Computed values

SevenNet-0 (machine-learned potential) gives trigonal O8Si3Sn [P3] an atomic volume of 18.0 Å³/atom.

PET-OMat-S (machine-learned potential) predicts that monoclinic As4NbTe4V3 [C2] has an atomic volume of 19.6 Å³/atom.